Simulation summary

Crystal  Symmetry  Functional  Shear modulus of elasticity [GPa]  Young's modulus E [GPa]
Rh₂NbGa  I4/mmm  PBEsol  76  206